DFT results

Si(100)-(2×1), with one H on each dimer atom, etch step (*Si)2(*SiH)Si• + Br2(g) → (*Si)2(*SiH)SiBr + Br(g) (the dangling bond taking Br from Br2), 1.18 nm² cell by r2SCAN+rVV10 (remark: without the halogen atom's spin-orbit coupling) → ΔZPE of reaction (isolated reactants to isolated products) 0.01 eV
α-SiO2 (cristobalite) (101) functionalized with 4.9 NH2 groups per nm², etch step (*O)3Si(NH2) + HCl(g) → (*O)3SiCl + NH3(g) (HCl replacing NH2), in-plane cell area of 1.63 nm² by r2SCAN+rVV10 (remark: the surface is metastable, as it has a lower form) → ΔZPE of reaction (isolated reactants to isolated products) 0.07 eV
hexagonal La2O3(0001) hydroxylated to 10.0 OH/nm², reaction O-H* + O-Ti(NMe2)3* → (O)2Ti(NMe2)2* + HNMe2 (later ligand exchange; following O-H* + Ti(NMe2)4 → O-Ti(NMe2)3* + HNMe2; the grafted Ti is bonded to one O and one OH of the surface), surface supercell of 1.20 nm² by r2SCAN+rVV10 (remark: other bonds change too) → ΔZPE of reaction (to separated products) 0.05 eV
4H-SiC(0001) with all other sites capped by H, reaction Si2H6(g) → SiH3* + SiH3* (dissociative adsorption) at two neighbouring top atoms (bare Si and bare Si), surface supercell of 0.98 nm² by r2SCAN+rVV10 (remark: its electronic state is in doubt) → zero-point energy correction to the reaction energy from the separated reactants to the product 0.10 eV